First-principles data

HSE06 ΔSCF on r2SCAN+rVV10 geometries gives a C atom (in C6H18SbSi2Sn; bonded to 3 H and Si; one of 6 alike) of the adsorbed product of the step O-SnCl* + Sb(SiMe3)3 → O-Sn(Sb(SiMe3)2)* + SiMe3Cl (earlier: SnCl2 binds at O-H and loses Cl as HCl) on low-cristobalite SiO2 (101) facet terminated by single silanols at 4.9/nm² (0.61 nm⁻² coverage) (remark: its lab check passed, but had no case like this; the product may have lower forms; less sure, as electrons probably drifted into a level that the hole pulls down) a core-level C 1s binding energy (from the vacuum level of the adsorbate-free surface, calibrated to one measured line) of 289.37 eV.

PBEsol ΔSCF on r2SCAN+rVV10 geometries gives a surface C atom (bonded to 3 C, and to Hf of the adsorbate; 0.1 Å above the adsorbate-free surface's top heavy atom) beside the adsorbed product of the step C-H* + Hf(NMe2)4 → C-Hf(NMe2)3* + HNMe2 on diamond(111) slab whose top C atoms each bear a single H (1.14 nm⁻² coverage) (remark: its lab check passed, but had no case like this; the product may have lower forms) a core-level C 1s binding energy (from the vacuum level of the adsorbate-free surface, calibrated to one measured line) of 287.15 eV and a core-level C 1s binding-energy shift (relative to the substrate's own line) of -1.23 eV.

HSE06 ΔSCF on r2SCAN+rVV10 geometries gives a C atom (bonded to O and 2 C; one of 2 alike) of intact adsorbed acetylacetone (enol) on bare α-Al2O3(1-102) (coverage 0.82 per nm²) (remark: at best metastable, as a reacted form is lower; less sure, as electrons probably drifted into a level that the hole pulls down) a core-level C 1s binding energy (from the vacuum level of the adsorbate-free surface, calibrated to one measured line) of 293.39 eV.

r2SCAN ΔSCF on r2SCAN+rVV10 geometries predicts that a C atom (in C2H6N; bonded to 3 H and N; C-N 1.45 Å; one of 2 alike) of reacted Sn(NMe2)4 (split into C4H12N2Sn (on Al and N), C2H6N (on Al and N) and C2H6N (on Al)) on bare AlN(10-10) (coverage 0.59 per nm²) (remark: its lab check passed, but had no case like this; other products may be lower) has a core-level C 1s binding energy (from the vacuum level of the adsorbate-free surface, calibrated to one measured line) of 290.58 eV.

HSE06 ΔSCF on r2SCAN+rVV10 geometries gives a C atom (in C2H6Al; bonded to 3 H and Al; C-Al 1.98 Å) of the adsorbed product of the step AlMe3 → AlMe2* + Me* on clean InP(110) (0.68 nm⁻² coverage) (remark: its lab check passed, but had no case like this; the product may have lower forms) a core-level C 1s binding energy (from the vacuum level of the adsorbate-free surface, calibrated to one measured line) of 288.54 eV.

HSE06 ΔSCF on r2SCAN+rVV10 geometries predicts that a C atom (in C5HF6O2; bonded to O and 2 C, and to N of the surface) of reacted hexafluoroacetylacetone (enol) (split into C5HF6O2 (on Ga and N) and H (on N)) on clean GaN(10-10) (1.01 nm⁻² coverage) (remark: its lab check passed, but had no case like this; other products may be lower) has a core-level C 1s binding energy (from the vacuum level of the adsorbate-free surface, calibrated to one measured line) of 292.70 eV.

PBEsol ΔSCF on r2SCAN+rVV10 geometries predicts that a C atom (in C3H7O; bonded to H, O and 2 C) of the adsorbed product of the step Ti(OiPr)4 → Ti(OiPr)3* + OiPr* on clean monoclinic HfO2(-111) surface (0.76 nm⁻² coverage) (remark: its lab check passed, but had no case like this; the product may have lower forms) has a core-level C 1s binding energy (from the vacuum level of the adsorbate-free surface, calibrated to one measured line) of 291.25 eV.

r2SCAN ΔSCF on r2SCAN+rVV10 geometries gives a C atom (bonded to 3 H and N; one of 6 alike) of intact adsorbed HfCp(NMe2)3 on bare Pt(111) (coverage 0.94 per nm²) (remark: its lab check passed, but had no case like this) a core-level C 1s binding energy (from the Fermi level, calibrated to one measured line) of 285.19 eV.